First-principles data

r2SCAN run on triclinic Rb3LuGe3O9 (space group P1) finished: electronic permittivity = 2.84, lowest optical vibration at Γ = 24 cm⁻¹, highest vibration at Γ, with the longitudinal shift = 841 cm⁻¹
r2SCAN run on monoclinic Sr2NdTaO6 (space group P21/c) finished: electronic permittivity = 4.11, lowest optical vibration at Γ = 77 cm⁻¹, highest vibration at Γ, with the longitudinal shift = 780 cm⁻¹, mean frequency of the polar vibrations = 140 cm⁻¹
r2SCAN run on monoclinic BaV2O6 (barium metavanadate) (space group C2/m) finished: electronic permittivity = 4.92
r2SCAN run on beta-niobium(V) oxynitride finished: electronic permittivity = 9.40, lowest optical vibration = 152 cm⁻¹, highest vibration at Γ, with the longitudinal shift = 809 cm⁻¹, largest principal refractive index = 3.23, largest principal Born charge of Nb = 7.51 e
r2SCAN run on orthorhombic ordered Ga0.5Al1.5O3 (space group Pna21) finished: electronic permittivity = 3.22, lowest optical vibration = 106 cm⁻¹, highest vibration at Γ, with the longitudinal shift = 882 cm⁻¹, polar coupling factor 1/ε∞ − 1/ε0 = 0.230
r2SCAN run on RbBiSbF7 (space group Pmn21) finished: electronic permittivity = 2.61, lowest optical vibration at Γ = -29 cm⁻¹, highest vibration at Γ, with the longitudinal shift = 582 cm⁻¹
r2SCAN run on triclinic CsBiRe2O9 (space group P-1) finished: electronic permittivity = 3.15, lowest optical vibration at Γ = 28 cm⁻¹, highest vibration at Γ, with the longitudinal shift = 1006 cm⁻¹
r2SCAN run on rhombohedral PbBi2Po2Te2 (space group R-3m) finished: electronic permittivity = 32.31
PBE+D3 run on BeBrCl (space group C2/m) finished: electronic permittivity = 2.86, lowest optical vibration at Γ = 55 cm⁻¹, highest vibration at Γ, with the longitudinal shift = 642 cm⁻¹, total width of the hyperbolic ranges = 159 cm⁻¹, lowest polar vibration = 462 cm⁻¹
r2SCAN run on monoclinic KAsS2 (space group Cc) finished: electronic permittivity = 4.34, lowest optical vibration at Γ = 37 cm⁻¹, highest vibration at Γ, with the longitudinal shift = 410 cm⁻¹
r2SCAN run on orthorhombic K2HgTe2 (space group Ibam) finished: electronic permittivity = 5.25
r2SCAN run on K2S2 (space group P-62m) finished: electronic permittivity = 3.01
r2SCAN run on cubic Cu3TaTe4 (copper tantalum telluride) (space group P-43m) finished: electronic permittivity = 8.86
r2SCAN run on tetragonal Ta9O21(PO4) (space group P4/n) finished: electronic permittivity = 4.47, lowest optical vibration = 23 cm⁻¹, highest vibration at Γ, with the longitudinal shift = 1118 cm⁻¹, largest principal Born charge of Ta = 9.80 e, largest principal refractive index = 2.12
r2SCAN run on Li2TiP2 (space group I-42d) finished: electronic permittivity = 10.09
r2SCAN run on PI3 (space group R-3) finished: electronic permittivity = 5.43